Q: What does HSE give for interstitial H in Lu2SiO5 (P21/c)?
A: The E(+1/-1) - E_VBM is 4.18 eV and the E_CBM - E(+1/-1) is 2.17 eV.

Q: What does r²SCAN with HSE06 band edges give for the N vacancy (V_{N}) in MgTiN2 (R-3m, #166) (remark: further charges may be stable; By its imaginary polar vibration the perfect crystal would distort at 0 K, and these numbers are for the undistorted form)?
A: The E(+3/+2) - E_VBM is 0.80 eV and the E_CBM - E(+3/+2) is 0.49 eV.

Q: What does HSE give for a Be atom occupying a Ga lattice site (Be_{Ga}) in zinc-blende gallium arsenide (F-43m, #216) (remark: shallow levels aren't counted)?
A: The q (only stable state) is -1 e.

Task: estimate the r²SCAN+rVV10 with HSE06 band edges result for an O atom occupying an As lattice site (O_{As}) in chalcopyrite In0.5Ga0.5As (remark: further charges may be stable).
Answer: emission linewidth at 300 K for hole capture by the -1 charge state 0.28 eV

Q: What does r²SCAN with HSE06 band edges give for As on Si's site in 2H-SiC (P63mc) (in the growth that favours it most) (remark: further charges may be stable)?
A: The formation energy (E_F = E_g/2) is 1.81 eV.

Q: What does r²SCAN with HSE06 band edges give for a Zn atom occupying a Mg lattice site (Zn_{Mg}) in magnesium cyanamide (R-3m, #166)?
A: The number of singly occupied orbitals in the 0 charge state is 0.00, the number of singly occupied orbitals in the -1 charge state is 1 and the number of singly occupied orbitals in the -2 charge state is 0.00.

Q: What does r²SCAN give for LaAu(0 1 0) surface (Cmcm, #63) (La-terminated, with Au beneath)?
A: The direction-averaged surface stress (tensile positive) is 1.2 N/m.

Task: estimate the r²SCAN+rVV10 with HSE06 band edges result for the Ga vacancy (V_{Ga}) in YGaS3 (Ama2, #40) (remark: further charges may be stable).
Answer: E(-2/-3) - E_VBM 2.06 eV and E_CBM - E(-2/-3) 0.78 eV

Task: estimate the DD-RSH-CAM result for antisite Te on the Zn sublattice (Te_{Zn}) in ordered ZnTe0.5Se0.5 (Cm, #8) (Wyckoff site 2a, x = 0.24, y = 0, z = 0.75).
Answer: E(+2/+1) - E_VBM 0.37 eV, E_CBM - E(+2/+1) 2.22 eV, E(+1/0) - E_VBM 0.91 eV, E_CBM - E(+1/0) 1.68 eV, E(0/-1) - E_VBM 1.80 eV and E_CBM - E(0/-1) 0.79 eV

Task: estimate the r²SCAN with HSE06 band edges result for an O interstitial (O_{i}) in clinoenstatite-type magnesium metagermanate (remark: further charges may be stable).
Answer: E(+1/0) - E_VBM 0.83 eV, E_CBM - E(+1/0) 3.76 eV, E(0/-2) - E_VBM 2.77 eV and E_CBM - E(0/-2) 1.82 eV

Q: What does HSE give for GdTa3O9(0 0 1) surface (C2/m, #12) (Gd-terminated, with 2 O beneath, from the bulk band edges)?
A: The electron affinity χ is 2.6 eV.

Task: estimate the r²SCAN result for the (110) surface of Na4Ga3Ge3O12Br (P-43n) (ending in half a plane of Na2O2Br over GaGe).
Answer: occupied surface-state energy relative to the VBM 0.72 eV and direction-averaged surface stress (tensile positive) -0.1 N/m

Task: estimate the r²SCAN with HSE06 band edges result for a Mo atom occupying a vanadium lattice site (Mo_{V}) in BaV2TeO8 (P21/c, #14) (at (0.49, 0.16, 0.41) on a 4e lattice site).
Answer: number of singly occupied orbitals in the +1 charge state 0.00, number of singly occupied orbitals in the 0 charge state 1 and number of singly occupied orbitals in the -1 charge state 0.00

Experiment gives AlN (wurtzite, P63mc) an electron affinity of 1.9 eV (298 K).
Q: What does r²SCAN give for wurtzite aluminum nitride(11-20) surface (P63mc, #186) (AlN-terminated, with AlN beneath, from the bulk band edges)?
A: The electron affinity χ is 1.3 eV.

Q: What does r²SCAN give for Ba2Ir2Ga2B(2 0 -1) surface (C2/m, #12) (Ga-terminated, with Ir beneath)?
A: The work function Φ is 3.7 eV.

Task: estimate the DD-RSH-CAM result for a P atom occupying a Si lattice site (P_{Si}) in BaY2Si2O7F2 (P-1, #2) (lattice site 2i, frac. coords [0.37, 0.75, 0.57]).
Answer: E(+1/-1) - E_VBM 7.18 eV, E_CBM - E(+1/-1) 1.86 eV, E(-1/-3) - E_VBM 7.47 eV and E_CBM - E(-1/-3) 1.57 eV

Q: What does r²SCAN give for Sc6Rh7Al16(1 0 0) surface (Fm-3m, #225) (terminated by 4 Al, with 4 Al and Sc beneath)?
A: The work function Φ is 3.9 eV.

Q: What does r²SCAN give for Pt2ZrIn(1 1 1) surface (Fm-3m, #225) (terminated by half a layer of In, with Pt beneath)?
A: The work function Φ is 4.5 eV.

Q: What does r²SCAN with HSE06 band edges give for the H interstitial (H_{i}) in Ag6Mo10O33 (P-1, #2) (remark: further charges may be stable)?
A: The E(+1/0) - E_VBM is 2.03 eV and the E_CBM - E(+1/0) is 1.09 eV.

Task: estimate the r²SCAN result for Tb3Si2S8I(2 0 -1) surface (C2/c, #15) (S-terminated, with S and S beneath) (remark: 4f levels left out).
Answer: occupied surface-state energy relative to the VBM 0.17 eV and direction-averaged surface stress (tensile positive) 0.6 N/m

Q: What does r²SCAN with HSE06 band edges give for N on O's site in Na2CaZrSi2O7F2 (P21/c) (site 4e at 0.13 0.65 0.84, in the growth that favours it most)?
A: The formation energy (E_F = E_g/2) is 1.39 eV.

Q: What does r²SCAN+rVV10 with HSE06 band edges give for hexagonal Rb3Sb (P63/mmc)?
A: The depth of the n-type pinning level below E_C is -0.84 eV.

Task: estimate the r²SCAN with HSE06 band edges result for Mg on Tb's site in Tb3CuSnS7 (P63) (remark: further charges may be stable).
Answer: ZPL of the conduction-band-to-defect transition (initial charge state 0) 1.90 eV, structural relaxation energy after a defect of charge 0 captures an electron 0.27 eV, avg. phonon energy (e⁻ capture at q = 0) 33 meV, classical CC-diagram barrier to nonradiative electron trapping by a defect of charge 0 2.40 eV, photoluminescence peak energy for radiative recombination of a conduction-band electron with the defect in charge state 0 1.62 eV and 300 K emission peak width (FWHM) for capture of a CBM electron by the 0 charge state 0.30 eV

Task: estimate the r²SCAN+rVV10 with HSE06 band edges result for Nd on In's site in CuIn3P2Te2 (P-4m2) (site 2f at 0.5 0.5 0.26, in the growth that favours it most).
Answer: defect formation energy at the valence band maximum (q = 0) 1.77 eV

Task: estimate the r²SCAN+rVV10 with HSE06 band edges result for an I atom occupying a Te lattice site (I_{Te}) in LaYTe3 (Cmcm, #63) (4c site at fractional coordinates (0, 0.91, 0.25), growth optimized for forming this defect).
Answer: defect formation energy at the valence band maximum (q = +1) -0.53 eV and defect formation energy at the valence band maximum (q = 0) 0.02 eV

Experiment gives SrPt3P (P4/nmm) a band gap of 0 eV (a metal, no gap).
Q: What does r²SCAN give for antiperovskite SrPt3P?
A: The calculated band gap including spin-orbit coupling is 0.00 eV.

Task: estimate the HSE result for a random solid solution of AlxGa1−xP (x = 0.369) (F-43m, #216).
Answer: calculated band gap including spin-orbit coupling 2.25 eV, lowest direct bandgap E_g^dir at the computed k-points 3.20 eV and calculated bandgap bowing coefficient b 0.06 eV

Task: estimate the r²SCAN result for Zr2GaC (R-3m).
Answer: formation energy per atom -0.8 eV/atom

Q: What does r²SCAN with HSE06 band edges give for the H interstitial (H_{i}) in YBiO4 (P2/c, #13) (Δμ from equilibrium with the host's decomposition products)?
A: The defect formation energy at the valence band maximum (q = +1) is -1.30 eV, the defect formation energy at the valence band maximum (q = 0) is 0.85 eV and the defect formation energy at the valence band maximum (q = -1) is 3.78 eV.

Task: estimate the r²SCAN result for the Mn–Si antisite pair in Co2MnSi (P4/mmm, #123) (charge: 0).
Answer: defect formation energy E_form of a closely spaced antisite pair 0.03 eV

Q: What does r²SCAN with HSE06 band edges give for interstitial O in CaTi2O5 (Pbam) (remark: further charges may be stable)?
A: The number of singly occupied orbitals in the +3 charge state is 1, the number of singly occupied orbitals in the +2 charge state is 0.00, the number of singly occupied orbitals in the 0 charge state is 0.00 and the number of singly occupied orbitals in the -2 charge state is 0.00.

Task: estimate the r²SCAN result for lutetium tantalate(0 0 1) surface (I41/a, #88) (terminated by 2 O, with LuTa beneath, from the bulk band edges).
Answer: valence band maximum below the vacuum level 8.0 eV